Within HSE06 hybrid DFT, a pair made of an Y-on-Zr substitution and an Y-on-Zr substitution in ordered Hf0.5Zr0.5O2 in Pc, no. 7 (polar orthorhombic phase, Hf and Zr in alternate (001) planes, charge -1, spin 1/2, about C1 symmetry, nucleus: O with 2 Hf at 2.10 to 2.17 Å, 1 O at 2.38 Å and 1 Y at 2.40 Å, with the most spin) (remark: this charge is never the stable one) is found to have an isotropic hyperfine parameter a for ¹⁷O of -50.0 MHz, a ¹⁷O anisotropic HFCC A_aniso (A∥ = A_iso + 2A_aniso) of -106 MHz, a ¹⁷O quadrupolar coupling constant CQ of -11.8 MHz, a quadrupole asymmetry parameter of 0.11, a Voronoi spin population of the atom of 0.686 electrons and a site-projected net spin of s character (PAW sphere) of 0.011 electrons.

Within r2SCAN on HSE06 geometries, a pair made of a C-on-Al substitution and a Zn-on-Al substitution in alpha-Al2O3 (charge +1, spin 1/2, about C1 symmetry, nucleus: O with 3 Al at 1.77 to 1.87 Å, 2.58 Å from the atom with the most spin) (remark: in a test radical the isotropic part was over 25% off the all-electron value) is found to have an isotropic hyperfine parameter a for ¹⁷O of -13.4 MHz and a ¹⁷O anisotropic HFCC A_aniso (A∥ = A_iso + 2A_aniso) of -9.52 MHz.

Within r2SCAN on HSE06 geometries, a Nb-on-Zr substitution in baddeleyite (ZrO2) (charge -1, spin 1, about C1 symmetry, nucleus: O with 3 Zr at 2.13 to 2.24 Å and 1 Nb at 2.21 Å, 2.21 Å from the atom with the most spin) (remark: in a test radical the isotropic part was over 25% off the all-electron value) is found to have an isotropic hyperfine parameter a for ¹⁷O of -2.01 MHz and a ¹⁷O anisotropic HFCC A_aniso (A∥ = A_iso + 2A_aniso) of -2.24 MHz.

Within DD-PBE0 on HSE06 geometries, a pair made of a Sc-on-Hf substitution and a Si-on-Hf substitution in polar orthorhombic HfO2 in Pca21, no. 29 (charge -2, spin 1/2, about C1 symmetry, nucleus: O with 3 Hf at 2.07 to 2.18 Å, 2.58 Å from the atom with the most spin) (remark: the electron may be partly the host's own) is found to have an isotropic hyperfine parameter a for ¹⁷O of -23.9 MHz, a ¹⁷O anisotropic HFCC A_aniso (A∥ = A_iso + 2A_aniso) of -3.44 MHz, a ¹⁷O quadrupolar coupling constant CQ of 1.59 MHz and a Voronoi spin population of the atom of 0.034 electrons.

A pair made of an As-on-Si substitution and a S-on-O substitution in low quartz (SiO2) (charge 0, spin 1/2, about C1 symmetry, nucleus: O with 2 Si at 1.62 Å, 2.94 Å from the atom with the most spin) was studied in r2SCAN on HSE06 geometries (remark: in a test radical the isotropic part was over 25% off the all-electron value), where its isotropic hyperfine parameter a for ¹⁷O equals -6.96 MHz and its ¹⁷O anisotropic HFCC A_aniso (A∥ = A_iso + 2A_aniso) equals -1.78 MHz.

Within HSE06 hybrid DFT, a pair made of a Ge-on-Y substitution and an O-site vacancy in C-type Y2O3 (charge -2, spin 1/2, on the Y site with 6 O at a mean 2.28 Å, about C1 symmetry, nucleus: O with 3 Y at 2.15 to 2.23 Å, 3.29 Å from the atom with the most spin) is found to have an isotropic hyperfine parameter a for ¹⁷O of -16.2 MHz, a ¹⁷O anisotropic HFCC A_aniso (A∥ = A_iso + 2A_aniso) of -3.98 MHz, a ¹⁷O quadrupolar coupling constant CQ of -0.83 MHz, a quadrupole asymmetry parameter of 0.36, a Voronoi spin population of the atom of 0.038 electrons and a site-projected net spin of s character (PAW sphere) of 0.002 electrons.

Within r2SCAN on HSE06 geometries, an Ir-on-Ti substitution in rutile TiO2 in P42/mnm, no. 136 (charge +2, spin 3/2, about D2h symmetry, nucleus: O with 1 Ir at 1.94 Å and 2 Ti at 2.01 to 2.02 Å, 1.94 Å from the atom with the most spin, mean of 2 alike) (remark: in a test radical the isotropic part was over 25% off the all-electron value) is found to have an isotropic hyperfine parameter a for ¹⁷O of -3.58 MHz and a ¹⁷O anisotropic HFCC A_aniso (A∥ = A_iso + 2A_aniso) of -3.18 MHz.

Within r2SCAN on HSE06 geometries, Ga on Sn's site next to Ga on Sn's site in rutile SnO2 in P42/mnm (charge -1, spin 1/2, about Cs symmetry, nucleus: O with 2 Ga at 2.17 Å and 1 Sn at 2.18 Å, with the most spin) (remark: in a test radical the isotropic part was over 25% off the all-electron value) is found to have an isotropic hyperfine parameter a for ¹⁷O of -99.0 MHz and a ¹⁷O anisotropic HFCC A_aniso (A∥ = A_iso + 2A_aniso) of -122 MHz.